Simulation summary

DD-PBE0 on HSE06 geometries gives the B_C–B_C center in 3C-SiC (3C polytype, charge -1, spin 1/2, about C2v symmetry, nucleus: Si with 3 C at 1.89 to 1.90 Å and 1 B at 1.92 Å, 1.92 Å from the atom with the most spin, mean of 4 alike) (remark: the isotropic part lacks core polarization) an A_iso(²⁹Si) of 13.2 MHz and a ²⁹Si anisotropic hyperfine parameter b (with A∥ = a + 2b) of 0.36 MHz.